| crystal | space group | case | method | E_f [eV] |
|---|---|---|---|---|
| ordered Ga0.75Al0.25N | P3m1 | neutral Al_Ga center (site 3 of 3), 32-atom cell, from the pure elements | SevenNet-l3i5 (machine-learned potential) | -1.9 |